Calculated properties

Eu2HFCl2 (space group P21/m), 2 + 2 superlattice | GGA-PBEsol | maximum atom-resolved spin moment 6.658 Bohr magnetons
orthorhombic BaSrCuO₃ (space group Pmmn, orthorhombic), 2/2 superlattice | GGA-PBEsol (remark: doubtful) | maximum atom-resolved spin moment 0.105 Bohr magnetons
MgMnSe2 (space group P4/mmm), 3 + 3 superlattice | MVS (remark: not the ground state) | maximum atom-resolved spin moment 4.511 Bohr magnetons
Na2ZnFeF6 (space group C2/m), 1 + 1 superlattice | GGA-PBEsol | maximum atom-resolved spin moment 3.545 Bohr magnetons